DFT results

Crystal & Space group & Functional & Theoretical band gap [eV] \\
\hline
Ag4Cl2IBr & Fmm2 & HSE06 & 2.54 \\